Q: What does r²SCAN+rVV10 give for initially bare InP(110), after adsorbing 8.2 HCl per nm² (1.47 nm² cell) (remark: a rebuilt layer, which a real surface needn't reach; from a provisional projection)?
A: The ICOHP before modification, averaged over the intact back bonds between P and lifted surface In bound to 2 added Cl is -5.07 eV and the ICOHP on the modified surface averaged over the intact backbonds to P neighbors of a raised surface In bearing 2 added Cl is -4.52 eV.